Within r2SCAN meta-GGA, an O_N center in 2H-AlN (defect charge of -1) is found to have a Bader partial charge q on one aluminum atom lying 1.7 Å from the defect center of 2.41 e, a mean Bader charge per atom for 2 Al atoms lying 1.8 Å from the defect center of 2.37 e, a mean Bader charge per atom for 3 N atoms lying 2.6 Å from the defect center of -2.39 e, a Bader partial charge q on one nitrogen atom lying 2.7 Å from the defect center of -2.40 e, a partial charge q from Bader analysis of one Al atom 2.8 Å away from the defect center, the lower in signed value of 2 types there of 1.25 e and a mean net Bader charge of 2 aluminum atoms located 2.8 Å from the center of the defect (algebraically higher of 2 site types there) of 2.40 e.
Within r²SCAN on r²SCAN+rVV10 geometries, a surface Al atom (bonded to 6 O; 3.5 Å below the adsorbate-free surface's top heavy atom) beside intact adsorbed CH2 on amorphous Al2O3 with 7.2 OH groups/nm² (adsorbed at an areal density of 0.90/nm²) (remark: one small patch, and a learned potential made the glass; the surface is metastable, as it has a lower form; at best metastable, as a reacted form is lower; a bond of the surface opens) is found to have a net Bader charge of the aluminum atom in the ground state of 2.52 e and a Bader charge of Al with the core hole (hole charge included) of 2.99 e.